First-principles data

With hybrid DFT (HSE06), we obtain for the nickel aluminum germanide NiAlGe (No. 216) (under an applied pressure of 8 GPa) a V/N of 14 Å³/atom.